{"formula": "elementary step MoO(NH)(OH)* → MoO(NH)* + OH* on the Mo/N termination of β-Mo2N(001)", "xc": "RPBE//rev-vdW-DF2", "remark": "the program warned about an electronic state", "activation barrier from the adsorbed reactant [eV]": 0.50}
{"formula": "reaction MoHCp2* → MoH(Cp)* + (Cp)* on Mo(321)", "xc": "optB88-vdW//rev-vdW-DF2", "remark": "the same calculation in rev-vdW-DF2 missed its lab check", "activation barrier from the adsorbed reactant [eV]": 0.19}
{"formula": "reaction Al(dmap)(CH3)2* → Al(dmap)(CH3)* + CH3* on Al/Ni-terminated NiAl(110)", "case": "dmap: 1-dimethylamino-2-propoxide", "xc": "RPBE//rev-vdW-DF2", "remark": "the reactant is unbound in this method, so this means little", "activation barrier from the adsorbed reactant [eV]": 0.34}
{"formula": "bond scission in SiCl3OH* yielding SiCl2OH* + Cl* on hexagonal MoSi2(10-11) terminated by Si atoms", "xc": "r2SCAN+rVV10//rev-vdW-DF2", "remark": "the same calculation in rev-vdW-DF2 missed its lab check", "activation barrier from the adsorbed reactant [eV]": 1.03, "energy of the transition state relative to the gas-phase reactant [eV]": 0.46}
{"formula": "reaction Ir(EtCp)(CO)* → Ir(EtCp)* + CO* on Ir(111)", "xc": "r2SCAN+rVV10//rev-vdW-DF2", "remark": "the same calculation in rev-vdW-DF2 missed its lab check", "activation barrier from the adsorbed reactant [eV]": 0.04}
{"formula": "the reaction CH2C* → CH2* + C* on Si-terminated NiSi2(111)", "xc": "optB88-vdW//rev-vdW-DF2", "remark": "the same calculation in rev-vdW-DF2 missed its lab check; the surface itself rearranges; a much lower path may exist", "activation barrier from the adsorbed reactant [eV]": 2.49}
{"formula": "the reaction TaHCp2* → TaCp2* + H* on Si-terminated TaSi2(10-12)", "xc": "r2SCAN+rVV10//rev-vdW-DF2", "remark": "the same calculation in rev-vdW-DF2 missed its lab check; the barrier may be too low, as DFT didn't follow the whole path; the barrier may be far too high, as the path may not begin at the reactant's lowest pose", "activation barrier from the adsorbed reactant [eV]": 0.88}
{"formula": "Cl loss from SiCl3CH3* to give SiCl2CH3* and Cl* on the Si-terminated (210) facet of TiSi (axis convention b < c < a)", "xc": "RPBE//rev-vdW-DF2", "remark": "the reactant is unbound in this method, so this means little", "activation barrier from the adsorbed reactant [eV]": 0.55}